Calculated properties

At the DFT (PBEsol) level, Mo3 W1 Zr2 in No. 166 shows an E_form of -0.1 eV per atom.

According to r²SCAN+D3(BJ)-ATM, a (11-20)-oriented surface of Cu1 Ru3 Ta2 Ti2 in No. 160 (10.9 Å thick) (remark: doubtful: it includes the strain energy of another functional's geometry) has a surface formation energy of 2.5 J/m².

According to DFT-LDA, the neutral V_{W} defect (next to 3 Ag and 9 Al) in Ag1 Al8 Cu1 W2 in No. 149 (simulation box of 36 atoms) has a near-Fermi-level density of states (DOS, window half-width ≈ 0.4 eV) of 0.452 states/eV per atom.

According to HSE06 hybrid DFT, the neutral Al_{i} defect in Al3 Ga3 P5 Sb1 in No. 8 (simulation box of 36 atoms) has a calculated largest energy gap near the Fermi level of 1.317 eV and a calculated energy gap between occupied and unoccupied states of 0.000 eV.

According to DFT (PBEsol), the As_{S} defect (site 1 of 3) in Ge2 S1 Se1 in No. 156 (1 out of 12) has a calculated energy gap between occupied and unoccupied states of 0.000 eV.

According to r2SCAN meta-GGA, the neutral V_{Zr} defect in Al6 Sc2 Zr1 in No. 191 (simulation box of 54 atoms) has a near-Fermi-level density of states (DOS, window half-width ≈ 0.4 eV) of 0.356 states/eV per atom.

According to optB86b-vdW, the Co_{Cu} defect in Cu1 Ga1 N2 Ti4 in No. 187 (1 out of 4) has a near-Fermi-level density of states (DOS, window half-width ≈ 0.4 eV) of 0.614 states/eV per atom.

At the HLE17 level, PdBiSe in P3m1 shows a near-Fermi-level density of states (DOS, window half-width ≈ 0.4 eV) of 0.461 states/eV per atom.